InBP2 [P-4m2] by DFT (LDA) => elastic constant C44 72.79 GPa, Poisson's ratio (Hill average) 0.266, Vickers hardness (empirical estimate) 8.840 GPa, longitudinal speed of sound in a polycrystal 6.397 km/s, transverse speed of sound in a polycrystal 3.613 km/s, elastic Debye temperature 462.0 K